DFT results

PBE gives tetragonal ordered InSb0.5P0.5 in P-4m2, no. 115 a volume of 31.2 Å³/atom. PBE+D3(BJ) gives W4S3Se5 in Cm (+1.5% uniaxial strain along [010]) an a-axis lattice constant of 25.65 Å, a lattice parameter b of 3.279 Å, a cell parameter along the c axis of 5.573 Å, a density ρ of 8.889 g cm⁻³, an avg. NN distance r_NN of 2.458 Å and a smallest first-neighbour distance of selenium of 2.523 Å. PBE+D3(BJ) predicts that orthorhombic S6Se2W3Zr in Imm2, no. 44 has a density of electronic states g(E) within roughly 0.4 eV on either side of the Fermi level of 0.306 states/eV per atom. HSE06 predicts that rhombohedral Co3IrSi4 in R3, no. 146 (sheared by +1.5% between the [0001] and [1-100] axes) (remark: doubtful: the step to a band edge, which was taken from another method's bands, may not hold here) has a calculated direct band gap of 0.187 eV. HSE06 predicts that trigonal Hg2Pb3Te6Zn in P3m1, no. 156 has a calculated direct band gap of 0.826 eV. r2SCAN gives tetragonal MoTe4Ti in P4/mmm, no. 123 (+1.5% (001) biaxial strain) a magnetization M of 0.52 μB/atom. LDA predicts that trigonal BP2Sc in P-3m1, no. 164 (at a pressure of 7.5 GPa) has a density of electronic states g(E) within roughly 0.2 eV on either side of the Fermi level of 0.274 states/eV per atom. HSE06@PBE predicts that a two-dimensional structure of BiS3Sb has a CBM depth below vacuum of 4.97 eV. PBE predicts that tetragonal AuBi4Rh in I422, no. 97 has a volume of 25.9 Å³/atom. PBEsol gives trigonal C6HfNbW4 in P3m1, no. 156 a volume of 10.7 Å³/atom. PBEsol gives tetragonal CuFeMg14O16 in P4/mmm, no. 123 a density of electronic states g(E) within roughly 0.4 eV on either side of the Fermi level of 0.197 states/eV per atom and a maximum local spin moment of 3.749 Bohr magnetons. PET-MAD-S 1.6 (machine-learned potential) gives monoclinic ordered Hf0.6Zr0.4N in C2/m, no. 12 a bulk modulus B of 219 GPa.